First-principles data

We ran r2SCAN+rVV10 on rescaled r2SCAN geometries on the Cl_{i} defect in purple plague [Fm-3m] (another low site, Cl next to 2 Al and 2 Au, host Al displaced off the lattice sites, 1.67 Å from the nearest ideal Al site) (remark: not checked against measurements) and found that its relative energy (above r2SCAN's most stable site, which has Cl next to 4 Al and 1 Au, host Au displaced off the lattice sites; without zero-point energy) is 0.22 eV.
We ran r2SCAN-D4//PBE0-D3(BJ) on the gas-phase reaction TeCl(NiPr2) → TeCl + NiPr2 (remark: not checked against measurements; spin-orbit coupling is treated only roughly) and found that its bond dissociation enthalpy at 298 K is 176.5 kJ/mol.